DFT results

| formula | symmetry | case | functional | remark | result |
|---|---|---|---|---|---|
| CrO₈Pt₃ | P6₃mc | at 300 kelvin | r2SCAN | - | phonon thermal conductivity in the a direction inside one 100 nm grain 18 W/m-K; b-axis lattice thermal conductivity of a single 100 nm grain 18 W/m-K; grain-interior phonon thermal conductivity parallel to c at 100 nm grain size 8.2 W/m-K |
| AgAl₂CuSe₄ | I4̄2m | - | r²SCAN with spin–orbit coupling | The undoped crystal's own electrons and holes change the coefficient by 10 μV/K or more up to 10¹⁸ per cm³ at 900 K, and the second set's often at heavier doping and lower temperature too. Those values hang on the gap, and on giving electrons and holes the same relaxation time. r2SCAN usually makes a gap too narrow. HSE06 gives these bands a gap of 1.68 eV | intrinsic carrier concentration at 600 K 9.6e+14 cm^-3; intrinsic carrier concentration at 900 K 6.8e+16 cm^-3 |
| Ca₂CrN₃ | P1̄ | - | r²SCAN with spin–orbit coupling | The undoped crystal's own electrons and holes change the coefficient by 10 μV/K or more up to 10¹⁹ per cm³ at 900 K, and the second set's often at heavier doping and lower temperature too. Those values, of which some even have their sign reversed, hang on the gap, and on giving electrons and holes the same relaxation time. r2SCAN usually makes a gap too narrow. HSE06 gives these bands a gap of 2.04 eV | intrinsic Seebeck coefficient at 600 K -377 μV K⁻¹; intrinsic Seebeck coefficient at 900 K -317 μV K⁻¹ |
| GaIn₃O₆ | Ia3̄ | - | r2SCAN | - | frequency ω of the strongest infrared-active mode 389 cm-1; integrated molar absorption coefficient of the strongest IR band 1362 km/mol; combined IR intensity of all vibrational modes 6517 km/mol; maximum polar-mode LO frequency ωLO 626 cm-1 |